{"formula": "BGe₂₀Sc₂₂", "sg": "I4mm", "case": "no spin", "xc": "r2SCAN meta-GGA", "calculated band gap [eV]": 0.0}
{"formula": "Mo8O15", "sg": "Pmm2", "xc": "r2SCAN+U", "remark": "the magnetic order is undecided", "largest atomic moment [μB]": 1.65, "magnetisation [T]": 0.67, "size of the spin polarisation at Fermi level [%]": 100}
{"formula": "MgInGaS4", "sg": "P4122", "xc": "r2SCAN meta-GGA", "net magnetic moment [μB/atom]": 0.0}
{"formula": "Ba₂O₅Sc₂", "sg": "Pbam", "case": "interstitial nickel", "xc": "r2SCAN meta-GGA", "binding energy of one added Ni atom [eV]": -2.23, "volume that one added Ni atom takes up [Å³]": 10.2, "change of the cell's net moment with one Ni atom added [μB]": 0.00}
{"formula": "VCo2Ni", "sg": "P4/mmm", "xc": "r2SCAN meta-GGA", "density [g/cm³]": 8.68, "energy above competing phases [meV/atom]": 21, "cohesive energy [eV/atom]": 4.80, "states at Fermi level [per eV per atom]": 0.37}
{"formula": "Mn₃₁N₃₂Tc", "sg": "I4/mmm", "xc": "r2SCAN meta-GGA", "net magnetic moment [μB/atom]": 0.0}
{"formula": "Y4GaN3", "sg": "P63/mmc", "xc": "r2SCAN meta-GGA", "net magnetic moment [μB/atom]": 0.0}
{"formula": "As₃₁Be₈BiCd₈Si₁₆", "sg": "P1", "xc": "r2SCAN meta-GGA", "electron mass in the lightest direction [mₑ]": 0.38, "electron mass in the heaviest direction [mₑ]": 0.43, "electrons' distance to the next band at their edge [eV]": 0.02, "electrons' least distance to the next band, among the states near their edge [eV]": 0.02, "distance from the electrons' edge to the other spin's [eV]": 0.00, "hole mass in the lightest direction [mₑ]": 0.21}
{"formula": "As₁₀Si₇Sr", "sg": "P1", "xc": "HSE06 hybrid DFT", "calculated least direct gap [eV]": 1.50, "calculated band gap with spin-orbit coupling [eV]": 1.27}
{"formula": "In₁₁Mo₁₂O₄₈Ti", "sg": "P1", "xc": "r2SCAN+U", "density [g/cm³]": 6.22, "energy above competing phases [meV/atom]": 16}
{"formula": "AlMnZr", "sg": "Amm2", "xc": "r2SCAN meta-GGA", "remark": "the magnetic order is undecided", "net magnetic moment [μB/atom]": 0.4}
{"formula": "In₁₁O₄₈VW₁₂", "sg": "Cmmm", "xc": "r2SCAN+U", "calculated band gap [eV]": 1.5}
{"formula": "La₅O₁₂Os₂", "sg": "C2/m", "xc": "r2SCAN meta-GGA", "bulk modulus [GPa]": 150}
{"formula": "Ca₁₁CuO₁₆Sr₄", "sg": "I4/mmm", "xc": "r2SCAN0", "density [g/cm³]": 4.03, "energy above competing phases [meV/atom]": 95}
{"formula": "BaBi₂Li₂", "sg": "I4/mmm", "xc": "r2SCAN+rVV10", "shear modulus [GPa]": 22, "Young's modulus [GPa]": 53}
{"formula": "As₂Ni₄Y", "sg": "P4₂/mnm", "xc": "DFT-LDA", "volume [Å³/atom]": 13}